First-principles data

r²SCAN+rVV10 run on Li₂VAlO₄ (Pmmn), neutral antisite lithium on the vanadium sublattice (Li_{V}), vs. pure elements, 32 atoms/cell finished: formation energy = -0.2 eV
MACE-MPA-0 (machine-learned potential) run on Ga2NP (P3m1), neutral O interstitial, under -4.5% of biaxial strain in the (0001) plane, 36-atom cell, from the pure elements (remark: doubtful) finished: formation energy = -2.1 eV
r²SCAN+D4 run on In4AsPO10 (P1), neutral O vacancy (site 6 of 10), 32-atom cell, from the pure elements finished: formation energy = 4.7 eV
DFT (PBE) run on schafarzikite-type NiSb₂O₄, neutral interstitial oxygen (Oᵢ), vs. pure elements, 28 atoms/cell (remark: not the ground state) finished: formation energy = -0.2 eV